First-principles data

crystal & symmetry & functional & result \\
\hline
VMnRu2 & Fm-3m & r²SCAN & mean Bader charge (V) 1.16 e; mean Bader charge (Mn) 0.67 e; mean Bader charge (Ru) -0.92 e \\
Sr2MnTaO6 & C2/m & r²SCAN+U shifted to the HSE06 gap & refractive index at long wavelengths 2.13; electronic permittivity 4.55; refractive index at 589 nm 2.25; birefringence at long wavelengths 0.040; birefringence at 589 nm 0.090; onset of direct absorption at 1 per μm 2.60 eV \\